DFT results

monoclinic ZrO2, defect pair of an Y-on-Zr substitution and a C-on-O substitution, charge 0, spin 1/2, on the O site with 3 Zr at a mean 2.09 Å, about C1 symmetry, nucleus: Zr with 7 O at 2.07 to 2.26 Å, 3.12 Å from the atom with the most spin by r2SCAN on HSE06 geometries (remark: the isotropic part is numerically unsure by about 3 MHz; the isotropic part lacks core polarization; in a test radical the isotropic part was over 25% off the all-electron value) => isotropic component of the ⁹¹Zr hyperfine tensor -7.24 MHz